{"compound": "Lu3Ir2Ge3", "space_group": "Cmcm", "method": "r2SCAN", "theoretical band gap [eV]": 0.00}
{"compound": "K3InBi2", "space_group": "Ibam", "method": "r2SCAN+rVV10", "field gradient Vzz (In) [×10²¹ V/m²]": 1.89, "field gradient's asymmetry (In)": 0.19, "quadrupole coupling size (In) [MHz]": 35.3, "highest NQR line (In) [MHz]": 5.87, "field gradient Vzz (Bi) [×10²¹ V/m²]": -58.8, "field gradient's asymmetry (Bi)": 0.09}
{"compound": "NaIr3B2", "space_group": "P6/mmm", "method": "r2SCAN", "mean Bader basin volume (Na) [Å³]": 8.2, "mean Bader basin volume (Ir) [Å³]": 18.9, "mean Bader basin volume (B) [Å³]": 6.6}
{"compound": "TiMnFe2", "space_group": "P4/mmm", "method": "r2SCAN", "interband ε2 (3 eV)": 18, "interband ε2 (5 eV)": 8.5}